First-principles data

crystal; space group; case; theory; remark; result
2H-WS2; P63/mmc, No. 194; missing S atom, net spin 0 μB at charge 0 and 1 μB at charge -1; HSE06; such barriers missed their lab check, and real ones can be far lower; "Marcus barrier for electron capture in charge state 0 0.28 eV; Marcus-theory energy barrier to hole capture, initial charge -1 2.28 eV"
Ag; Fm-3m; Ti on Ag's site at the top of the slip by 1/6[11-2] on (111); PBEsol on r2SCAN geometries; "not checked against measurements; this method finds another magnetic state"; "segregation energy at the site closest to the fault plane (negative = bound) 0.048 eV; segregation energy at the lowest-energy site near the fault (negative = bound) 0.008 eV"